Calculated properties

scalar-relativistic MP2 run on Ne–Cl pair (neutral atoms, isolated), lowest electronic state found, relative to the separated-atom limit (remark: not checked against measurements; less sure, as one determinant describes the pair poorly) finished: pair potential V(r) at r = 0.35 Å = 1117.2 eV
HSE06-D3(BJ)//r2SCAN+rVV10 with a ωB97M-V cluster correction run on α-cristobalite SiO2(101) with 4.9 single silanols per nm², etch step (*O)3Si(OCH3) + H2O(g) → (*O)2Si(OCH3)(OH) + *OH (H2O breaking the Si-O back bond), 1.63 nm² cell (remark: not checked against measurements) finished: E_ads = E(surface + reactant) − E(surface) − E(reactant) = -0.67 eV, reaction energy from separated reactants to product = 0.66 eV
detailed balance with unit sticking on rev-vdW-DF2 run on CH3Cl on Si-terminated hexagonal MoSi2(10-11) (remark: this method missed its lab check on binding energies) finished: log10(k_des/s⁻¹) at 200 °C = 11.1, log10(k_des/s⁻¹) at 300 °C = 11.6, log10(k_des/s⁻¹) at 400 °C = 11.9
LAK on r2SCAN geometries run on Ga2O3 in the amorphous state, O atom (bonded to 3 Ga at 1.84 to 1.87 Å), quenched structure 3, no defects (remark: such values missed their lab check; a learned potential made the glass) finished: nuclear quadrupole coupling constant C_Q of ¹⁷O = 5.43 MHz
ωB97M-V/C-PCM//B3LYP-D4 run on aqueous cleavage of the Si-Si bond of SiH2(OH)-SiH2CH3 (a cluster model of carbon-doped silicon) by F⁻, explicit solvation by 3 further H2O, 1 mol dm⁻³ etchant, by an associative mechanism (remark: this method missed its lab check) finished: reactant-complex free energy at 25 °C, referenced to the free reactants = 21.9 kJ/mol, Gibbs free energy of the first intermediate (adduct) relative to the separated reactants at 25 °C = 31.3 kJ/mol, free energy of the second transition state (Si–Si bond breaking) with respect to the isolated reactants at 25 °C = 73.3 kJ/mol, ΔG(IM2) relative to isolated reactants (bond cleaved, new group on central atom, T = 25 °C) = 65.0 kJ/mol, TS3 Gibbs energy vs. free reactants (2 H transfers, 25 °C) = 63.6 kJ/mol, Gibbs free energy change from the separated reactants to the product complex at 25 °C = -77.2 kJ/mol
ωB97M-V//r2SCAN+rVV10 run on chlorine-covered silicon (001)-2×1 surface containing rebonded SB steps, reaction GeH4(g) + Cl* → GeH3* + HCl(g) (exchange with a surface group; the two bonds swap partners) at a surface Si atom that is rebonded to a step, slab model with a 4.73 nm² lateral cell (remark: not checked against measurements) finished: adsorption energy before reaction, E(adsorbed) − E(separated) = -0.32 eV, reaction energy ΔE, separated reactants → separated products = 0.45 eV, reaction energy from separated reactants to adsorbed products, before desorption = 0.35 eV, E_des (product) = 0.10 eV
PBEsol run on hcp Co, point defect In_Co (remark: the same calculation in RPBE missed its lab check) finished: Ω_rel = 8.2 Å^3, biaxial strain coefficient of the formation energy, (001) plane, tensile strain positive = -171 meV/%, strain derivative of the defect formation energy under uniaxial tension along [100] = -50 meV/%
optB88-vdW//rev-vdW-DF2 run on OH* on Si-terminated IrSi(011) (setting with b < a < c) (remark: the same calculation in rev-vdW-DF2 missed its lab check) finished: formation energy relative to H2O(g) and H2(g) = -1.30 eV
ωB97X-D3(BJ) run on gas-phase oxidative addition Ru(C2H5)Cp(CO) + SiH2Cl2 → RuH(SiHCl2)(C2H5)Cp(CO) (remark: the bond is only partly broken in the product) finished: Si–H distance in the product (broken bond) = 1.91 angstrom, Mayer bond order (MBO) of the cleaved Si–H bond in the product = 0.28, length of the newly formed Ru–Si bond in the product = 2.31 angstrom, MBO of the newly formed Ru–Si bond in the product = 0.85, length of the newly formed Ru–H bond in the product = 1.60 angstrom, MBO of the newly formed Ru–H bond in the product = 0.62
r2SCAN run on InGaZnO4 in the amorphous state, O atom (bonded to 2 In, 1 Ga and 1 Zn; 2.64 Å from the defect) at interstitial H (charge -1; as H on metal; nearest metals In at 1.8 Å, In at 1.8 Å, Ga at 2.7 Å, Ga at 3.1 Å and In at 3.2 Å) (remark: such values missed their lab check; a learned potential made the glass; usually not the lowest form at this charge; the sign means little, as η is near 1) finished: nuclear quadrupole coupling constant C_Q of ¹⁷O = -1.32 MHz, EFG asymmetry parameter η = 0.93
harmonic transition-state theory on optB88-vdW//rev-vdW-DF2 run on the reaction MoHCp(CO)3* → MoH(CO)3* + (Cp)* on Mo(110) (remark: the same calculation in rev-vdW-DF2 missed its lab check on barriers; it probably has a faster way to split; only an estimate, as no saddle converged; further bonds break past the saddle) finished: log10 k_f(200 °C) in s⁻¹ = -12.1, log10 k_f(300 °C) in s⁻¹ = -7.8, log10 k_f(400 °C) in s⁻¹ = -4.7, common logarithm of the rate constant of the back reaction in s⁻¹ per site, at 300 °C and unit coverages = -10.1, base-10 logarithm of the reactive sticking coefficient at 300 °C = 0.0
rev-vdW-DF2 run on subsurface interstitial C under the stepped Ir(211) surface, 1.4 C atoms/nm², most stable site up to 2.15 Å deep finished: C local vibrational mode (LVM) frequency, lowest of three, host frozen = 321 cm⁻¹, median of the three carbon vibration frequencies in the rigid-lattice approximation = 418 cm⁻¹, highest of the three C normal-mode frequencies in a rigid host = 908 cm⁻¹